First-principles data

crystal; space group; case; functional; remark; result
Ba₁₃Sn₅Te₁₂; No. 164; -; PBEsol; -; "shear modulus 18 GPa; Young's modulus 46 GPa"
CeHfSbO₆; No. 149; -; HSE06; the magnetic order is undecided; "largest atomic moment 0.95 μB; magnetisation 0.09 T; lead of parallel spins over the best other order 0.0 meV per magnetic atom"
Gd₅Zn₂As₃O₅; No. 156; -; LAK; the magnetic order is undecided; "largest atomic moment 7.02 μB; magnetisation 0.30 T; lead of parallel spins over the best other order -4 meV per magnetic atom"
Co₃RhSn₃Ge₃Te₆; No. 146; (112̄0) facet, no spin; r²SCAN; may be polar; surface energy 0.9 J/m2
Al₅CN₄; No. 160; (011̄2) facet; r²SCAN; -; surface energy 2.0 J/m2
Rb₂Sn₄TeI₈; No. 87; -; HSEsol; -; computed band gap 2.2 eV
ordered Cs₂Te₁.₅S₁.₅; No. 4; -; r²SCAN+rVV10; -; "shear modulus 9 GPa; Young's modulus 24 GPa"
Rb2Zn3Te4; Ibam; -; r²SCAN; -; volume 33 Å³/atom
zircon-type tantalum borate; -; temperature: 300, grain: 20; r²SCAN; -; lattice thermal conductivity along c at 300 K by the Boltzmann equation in r2SCAN 52.03 W/(m K)
Sr₂CdBi₂; No. 36; -; HSE06; without spin-orbit coupling; computed band gap 0.5 eV
Ba4Ru3O15; Cmc21; -; r²SCAN; -; volume 19 Å³/atom
GaSiTe; No. 166; temperature: 300; Boltzmann equation in PET-MAD, on a structure that the potential relaxed and DFT didn't; -; "share of the lattice thermal conductivity that is tunnelling between modes at 300 K by the Boltzmann equation in a learned potential 0.19 %; share of the heat-carrying phonons' scattering that is by four-phonon collisions at 300 K by the Boltzmann equation in a learned potential 14.8 %; free path beyond which half of the heat is carried at 300 K by the Boltzmann equation in a learned potential 254.7 nm; lattice thermal conductivity along a at 300 K by the Boltzmann equation in a learned potential 41.48 W/(m K); lattice thermal conductivity along b at 300 K by the Boltzmann equation in a learned potential 41.48 W/(m K); lattice thermal conductivity along c at 300 K by the Boltzmann equation in a learned potential 3.17 W/(m K)"
AlSiS; No. 166; temperature: 300; Boltzmann equation in the hybrid HSE06+D3; -; "mean lattice thermal conductivity at 300 K by the Boltzmann equation in HSE06 27.91 W/(m K); lattice thermal conductivity in its worst direction at 300 K by the Boltzmann equation in HSE06 4.17 W/(m K); ratio of the best direction's lattice thermal conductivity to the worst's at 300 K by the Boltzmann equation in HSE06 9.54; mean width of the phonons, as a share of their frequency, at 300 K by the Boltzmann equation in HSE06 0.50 %; share of the lattice thermal conductivity that is tunnelling between modes at 300 K by the Boltzmann equation in HSE06 0.00 %"
hexagonal perovskite barium nickelate; -; temperature: 600, bands: hse06, carriers: electrons, doping: 19; strained cells' stresses (r²SCAN+U+rVV10); -; longitudinal modulus, as AMSET was given it 149 GPa
Rb₄ZnP₂; No. 166; -; HSE06; -; computed least direct gap 1.65 eV
D022-TiGa3; I4/mmm; -; r²SCAN; -; bulk modulus 113 GPa
Mo2AsTe4; R-3m; -; r²SCAN+rVV10; -; computed band gap 0.6 eV
W₃O₆(BO₃)₂; No. 1; -; r²SCAN+U; -; volume 12 Å³/atom
Li₁₅MgCu₈Sn₈; No. 216; -; r²SCAN; -; magnetic moment 0.0 μB/atom
Li₄IrGa₂; No. 166; -; r²SCAN; -; magnetic moment 0.0 μB/atom
Sc₂GeSe₄; No. 166; -; r²SCAN; -; volume 24 Å³/atom
SrSb₂Te₁₀; No. 20; -; r²SCAN; -; computed band gap 0.7 eV
SnGeSiO6; P312; temperature: 300; Boltzmann equation in r²SCAN; -; "mean lattice thermal conductivity at 300 K by the Boltzmann equation in r2SCAN 30.58 W/(m K); lattice thermal conductivity in r2SCAN at 300 K in the worst direction 29.8 W/(m K); ratio of the best direction's lattice thermal conductivity to the worst's at 300 K by the Boltzmann equation in r2SCAN 1.08; mean width of the phonons, as a share of their frequency, at 300 K by the Boltzmann equation in r2SCAN 0.67 %; share of the lattice thermal conductivity that is tunnelling between modes at 300 K by the Boltzmann equation in r2SCAN 0.69 %"
Ba3Pd2Cu2; R-3m; -; PBEsol; -; resistivity at 300 K of a square wire 8 nm wide 37.2 μΩ cm